- tetragonal Y5NiAu4 (space group P4/mmm): PBEsol energy of formation -0.75 eV per atom
- orthorhombic Ag2O3(110) slab (space group Fdd2), slab thickness = 8.1 Å: LDA theoretical band gap 0.00 eV
- CaScNi2Al4 (space group Amm2), (010) surface, 6.0 Å film: PET-OMat-S (machine-learned potential) surface energy 1.36 J/m²
- antifluorite Mg2C(111) slab, slab thickness = 18.8 Å: HSE06 theoretical band gap 1.51 eV
- 6H hexagonal perovskite Ba3SrTa2O9: HSE06 theoretical widest gap near the Fermi level 5.694 eV, theoretical gap between filled and empty levels 5.694 eV
- monoclinic Ba5Mg(110) slab (space group C2/m), slab thickness = 8.3 Å: mBEEF density of states within about 0.2 eV of the Fermi level 1.472 states/eV per atom
- tetragonal Rb2PdH2 (space group I4/mmm): HISS theoretical band gap 1.93 eV
- tetragonal TaRhNiCu(100) slab (space group I-4m2), slab thickness = 3.8 Å: r2SCAN work function 4.88 eV
- tetragonal SrCaAg(110) slab (space group I4mm), slab thickness = 10.7 Å: HSE06 work function 2.68 eV
- monoclinic Sr3SiCl2 (space group C2/m), S_Cl defect, 1 of 10 replaced: SCAN+rVV10 (remark: doubtful: it includes the strain energy of another functional's geometry) substitution energy -0.31 eV
- orthorhombic Ti4NiAl7(001) slab (space group Immm), slab thickness = 18.0 Å: HSE06 work function 4.29 eV
- Au4GeO4 (space group P42/n): r2SCAN (remark: doubtful: two programs disagree under PBEsol) energy of formation -0.50 eV per atom
- EuCrO3, (001)-oriented slab, roughly 8 angstroms thick: r2SCAN (remark: not the ground state) net moment 1.80 μB per atom
- monoclinic Pt5Ni7(001) slab (space group C2/m), slab thickness = 5.5 Å: HSE06 (remark: doubtful: the cells may be in different spin or electronic states, so their differences needn't come from the stated change) work function 4.77 eV
- cubic Pd2Ni6N(111) slab (space group Fm-3m), slab thickness = 8.4 Å: HSE06 density of states within about 0.2 eV of the Fermi level 0.632 states/eV per atom
- orthorhombic RbLiZnS2 (space group F222): PBEsol volume 20.9 Å³ per atom